First-principles data

- β-Si₃N₄(0001) with surface densities of 6.0 nm⁻² for NH₂ and 6.0 nm⁻² for NH, band of the symmetric N-H stretch of weakly hydrogen-bonded NH2 bonded to Si (2 modes per cell) at the reacting site after the step N-H* + HfI4 → N-HfI3* + HI, supercell cross-section 1.5 nm²: r²SCAN+rVV10 (remark: such values missed their lab check in r2SCAN+rVV10; the product may have lower forms) harmonic wavenumber of the lowest mode in the band 3456 cm^-1, harmonic frequency ω of the band's highest-frequency mode 3475 cm^-1
- bare InP(110), band of the rock of CH3 bonded to Si (mixed with the antisymmetric Si-C stretch of CH3 bonded to Si; the 3rd highest in wavenumber of 4 such; 2 modes per cell) at the reacting site after the step SiMe3(NMe2) → SiMe3* + NMe2*, supercell cross-section 1.5 nm²: r²SCAN+rVV10 (remark: the product may have lower forms) harmonic wavenumber of the lowest mode in the band 753 cm^-1, harmonic frequency ω of the band's highest-frequency mode 758 cm^-1
- SiO₂(101) (α-cristobalite, 4.9 single silanols/nm²), band of the Hf-O stretch of OH bonded to Hf (mixed with the bend of OH bonded to Hf; the lower in wavenumber of 2 such; 2 modes per cell) at the reacting site before the step Hf-O-H* + HfCl4 → Hf-O-HfCl3* + HCl (earlier: HfCl4 binds at O-H and loses Cl as HCl, then H2O replaces the grafted group's Cl with OH, releasing HCl (three times)), supercell cross-section 1.6 nm²: r²SCAN+rVV10 (remark: such values missed their lab check in r2SCAN+rVV10) harmonic wavenumber of the lowest mode in the band 536 cm^-1, harmonic frequency ω of the band's highest-frequency mode 551 cm^-1, harmonic wavenumber for polarization perpendicular to the surface 538 cm^-1, harmonic wavenumber for an electric field parallel to the surface 546 cm^-1
- Si(100)-(2×1) with 0.5 ML OH and 0.5 ML H (one of each on every dimer, OH all on one side of the row), band of the Si-H stretch of SiH bonded to three Si (2 modes per cell) at the reacting site before the step O-H* + O-MoO2Cl* → (O)2MoO2* + HCl (earlier: MoO2Cl2 binds at O-H and loses Cl as HCl), supercell cross-section 1.2 nm²: r²SCAN+rVV10 harmonic wavenumber of the lowest mode in the band 2153 cm^-1, harmonic frequency ω of the band's highest-frequency mode 2162 cm^-1
- one-third dissociated H₂S monolayer on zinc-blende ZnS(110) (one molecule per surface Zn, fragments SH and H), band of the rock of CH3 bonded to Si (the highest in wavenumber of 3 such; 3 modes per cell) at the reacting site after the step S-H* + SiMe3(NMe2) → S-SiMe3* + HNMe2, supercell cross-section 1.2 nm²: r²SCAN+rVV10 (remark: the product may have lower forms) harmonic wavenumber of the lowest mode in the band 850 cm^-1, harmonic frequency ω of the band's highest-frequency mode 869 cm^-1
- uncovered (111) face of iridium, band of the antisymmetric deformation of CH3 bonded to Al (2 modes per cell) at the reacting site before the step Cl* + AlMe2* → AlMe2Cl (earlier: AlMe2Cl monomer dissociates at its bond to Cl), supercell cross-section 1.0 nm²: r²SCAN+rVV10 (remark: such values missed their lab check in r2SCAN+rVV10) harmonic wavenumber of the lowest mode in the band 1424 cm^-1, harmonic frequency ω of the band's highest-frequency mode 1430 cm^-1
- hydroxylated hexagonal La₂O₃(0001) with 10.0 × 10¹⁴ OH per cm², band of the bend of OH bonded to three La (the lower in wavenumber of 2 such; 5 modes per cell) at the reacting site after the step O-H* + MoO2Cl2 → O-MoO2Cl* + HCl, supercell cross-section 1.2 nm²: r²SCAN+rVV10 (remark: such values missed their lab check in r2SCAN+rVV10; one of several forms of this termination; the product may have lower forms) harmonic wavenumber of the lowest mode in the band 459 cm^-1, harmonic frequency ω of the band's highest-frequency mode 538 cm^-1, harmonic wavenumber for polarization perpendicular to the surface 520 cm^-1, harmonic wavenumber for an electric field parallel to the surface 504 cm^-1
- Ge(100)-(2×1) with 0.5 ML OH and 0.5 ML H (one of each on every dimer, OH all on one side of the row), band of the rock of CH3 bonded to Si (mixed with the antisymmetric Si-C stretch of CH3 bonded to Si; the 3rd highest in wavenumber of 3 such; 2 modes per cell) at the reacting site after the step O-H* + SiMe3(NMe2) → O-SiMe3* + HNMe2, supercell cross-section 1.3 nm²: r²SCAN+rVV10 (remark: the product may have lower forms) harmonic wavenumber of the lowest mode in the band 668 cm^-1, harmonic frequency ω of the band's highest-frequency mode 685 cm^-1
- hydroxylated α-Al₂O₃(0001) (15.3 bridging OH/nm²), band of the antisymmetric C-H stretch of CH3 bonded to Si (6 modes per cell) at the reacting site before the step O-SiMe3* + TiCl4 → O-TiCl3* + SiMe3Cl (earlier: SiMe3(NMe2) binds at O-H and loses NMe2 as HNMe2), supercell cross-section 1.4 nm²: r²SCAN+rVV10 (remark: such values missed their lab check in r2SCAN+rVV10) harmonic wavenumber of the lowest mode in the band 3071 cm^-1, harmonic frequency ω of the band's highest-frequency mode 3098 cm^-1
- bare Mo(110), band of the rock of CH3 bonded to Mo and Si (the 2nd highest in wavenumber of 3 such; 2 modes per cell) at the reacting site after the step SiMe3(NMe2) → SiMe3* + NMe2*, 1.1 nm² cell: r²SCAN+rVV10 (remark: such values missed their lab check in r2SCAN+rVV10; the product may have lower forms) harmonic wavenumber of the lowest mode in the band 745 cm^-1, harmonic frequency ω of the band's highest-frequency mode 767 cm^-1
- uncovered (111) face of silver, band of the rock of CH3 bonded to Si (the highest in wavenumber of 3 such; 3 modes per cell) at the reacting site after the step SiMe3(NMe2) → SiMe3* + NMe2*, supercell cross-section 1.2 nm²: r²SCAN+rVV10 (remark: such values missed their lab check in r2SCAN+rVV10; the product may have lower forms) harmonic wavenumber of the lowest mode in the band 829 cm^-1, harmonic frequency ω of the band's highest-frequency mode 851 cm^-1
- bare GaAs(110), band of the antisymmetric C-H stretch of CH3 bonded to N (the higher in wavenumber of 2 such; 2 modes per cell) at the reacting site after the step SiMe3(NMe2) → SiMe3* + NMe2*, supercell cross-section 1.4 nm²: r²SCAN+rVV10 (remark: the product may have lower forms) harmonic wavenumber of the lowest mode in the band 3053 cm^-1, harmonic frequency ω of the band's highest-frequency mode 3061 cm^-1
- uncovered (0001) face of ruthenium, band of the C-O stretch of CO bonded to Ru (mixed with the C-O stretch of CO bonded to W; 2 modes per cell) at the reacting site after the step W(CO)5* → W(CO)4* + CO* (earlier: W(CO)6 dissociates at its bond to CO), supercell cross-section 1.0 nm²: r²SCAN+rVV10 (remark: such values missed their lab check in r2SCAN+rVV10; the product may have lower forms) harmonic wavenumber of the lowest mode in the band 2004 cm^-1, harmonic frequency ω of the band's highest-frequency mode 2016 cm^-1
- hydroxylated monoclinic HfO₂(1̄11) with terminal and bridging OH densities of 2.3 and 2.3 nm⁻² respectively, band of the bend of OH bonded to two Hf (the lower in wavenumber of 2 such; 2 modes per cell) at the reacting site before the step O-H* + SiH3(NSi2H6) → O-SiH3* + disilazane, supercell cross-section 1.3 nm²: r²SCAN+rVV10 (remark: such values missed their lab check in r2SCAN+rVV10) harmonic wavenumber of the lowest mode in the band 923 cm^-1, harmonic frequency ω of the band's highest-frequency mode 943 cm^-1
- diamond(111) with each topmost C atom bonded to one H atom, band of the symmetric N-C stretch of CH3 bonded to N (mixed with the motion of the slab's own bonds; 4 modes per cell) at the reacting site after the step C-H* + Hf(NMe2)4 → C-Hf(NMe2)3* + HNMe2, supercell cross-section 0.9 nm²: r²SCAN+rVV10 (remark: the product may have lower forms; less sure, as it couples to atoms that were held) harmonic wavenumber of the lowest mode in the band 963 cm^-1, harmonic frequency ω of the band's highest-frequency mode 988 cm^-1, harmonic wavenumber for polarization perpendicular to the surface 988 cm^-1, harmonic wavenumber for an electric field parallel to the surface 965 cm^-1
- amorphous InGaZnO₄ with 6.9 OH/nm², band of the umbrella of CH3 bonded to Al (2 modes per cell) at the reacting site after the step O-H* + AlMe3 → O-AlMe2* + CH4, supercell cross-section 1.2 nm²: r²SCAN+rVV10 (remark: such values missed their lab check in r2SCAN+rVV10; one small patch, and a learned potential made the glass; the product may have lower forms) harmonic wavenumber of the lowest mode in the band 1185 cm^-1, harmonic frequency ω of the band's highest-frequency mode 1202 cm^-1, harmonic wavenumber for polarization perpendicular to the surface 1202 cm^-1, harmonic wavenumber for an electric field parallel to the surface 1188 cm^-1